## Co$_2$PtNiSi$_4$ (Pm, monoclinic), -2% biaxial strain parallel to (001)
PBEsol results
calculated band gap: 0.00 eV

## TiPtGe (F$\bar{4}$3m, cubic), same cell size and shape as HfPtGe
GW (G0W0 from PBE) results
calculated band gap: 1.14 eV

## α-Sn (Fd-3m), -0.5% biaxial strain in the (111) plane
PBEsol results
calculated band gap: 0.00 eV
experiment: unstrained Sn (α, Fd-3m): band gap = 0.0 eV (0 K)

## Mg3ZnTe4 (P-43m), +1% biaxial strain in the (111) plane
PBE0@PBE results
calculated band gap: 3.17 eV

## L10 FePt (P4/mmm, tetragonal), +0.5% biaxial strain parallel to (001)
PW91 results
calculated band gap: 0.00 eV

## CaCdF2I2 (R-3m)
r2SCAN results
calculated band gap: 3.05 eV

## SiO$_2$ (C2/c, monoclinic), -1.5% [100] uniaxial strain
GLLB-SC results
calculated band gap: 10.16 eV
experiment: unstrained SiO2 (amorphous, fused silica): band gap = 9.0 eV (298 K)

## HfSi$_3$C$_4$ (R3m, rhombohedral)
RPBE results
calculated band gap: 1.29 eV